First-principles data

When CdCl2-type NiCl2 (R-3m) (ion: Li, by: interstitial) is calculated with the learned potential PET-OMat (on structures that it relaxed and DFT didn't), the ML-potential diffusion barrier for interstitial Li is 0.24 eV.